hydrogen-terminated silicon (100)-(2×1) with one hydrogen atom at each end of every dimer, band of the Si-H stretch of SiH bonded to three Si (3 modes per cell) at the reacting site after the step Si-H* + SiCl4 → Si-SiCl3* + HCl, cell covering 1.2 square nanometres by DFT (PBEsol) (remark: not checked against measurements; the product may have lower forms) → IR band intensity per simulation cell (electric field along the surface normal) 19 km/mol
amorphous SiO2 with 4.1 OH per nm², band of the antisymmetric deformation of CH3 bonded to N (mixed with the umbrella of CH3 bonded to N; 8 modes per cell) at the reacting site before the step O-H* + O-Hf(C5H5)(NMe2)2* → (O)2Hf(C5H5)(NMe2)* + HNMe2 (earlier: HfCp(NMe2)3 binds at O-H and loses NMe2 as HNMe2), 1.5 nm² cell by rev-vdW-DF2 (remark: not checked against measurements; one small patch, and a learned potential made the glass) → IR band intensity per simulation cell (electric field along the surface normal) 13 km/mol
hydrogen-terminated germanium (100)-(2×1) with one hydrogen atom at each end of every dimer, band of the Ge-H stretch of GeH bonded to three Ge (5 modes per cell) at the reacting site before the step Ge-H* + Hf(NEtMe)4 → Ge-Hf(NEtMe)3* + HNEtMe, cell covering 1.3 square nanometres by rev-vdW-DF2 (remark: not checked against measurements) → IR band intensity per simulation cell (electric field along the surface normal) 130 km/mol
hydroxylated α-Al2O3(0001) surface with 15.3 bridging OH groups per nm², band of the O-H stretch of OH bonded to two Al (the higher in wavenumber of 2 such; 3 modes per cell) at the reacting site before the step O-H* + SiMe3(NMe2) → O-SiMe3* + HNMe2, cell covering 1.4 square nanometres by DFT (PBEsol) (remark: not checked against measurements; rough, from few k-points) → in-plane infrared intensity I_x + I_y per cell 14 km/mol
pristine β-Si3N4(0001), band of the N-C stretch of CH2 bonded to C and N (mixed with the N-C stretch of CH3 bonded to N; skeletal bend at Si bonded to four N; the highest in wavenumber of 3 such; one mode per cell) at the reacting site after the step Hf(NEtMe)4 → Hf(NEtMe)3* + NEtMe*, cell covering 1.5 square nanometres by DFT (PBEsol) (remark: not checked against measurements; the product may have lower forms) → IR band intensity per simulation cell (electric field along the surface normal) 0.8 km/mol